Within DFT-r2SCAN, CsRbIBr (Imm2, no. 44) is found to have a me* of 0.38 m_0. Ta3NbPt (Cm, no. 8) was studied in DFT-r2SCAN, where its formation energy from the elements equals -0.22 eV atom⁻¹.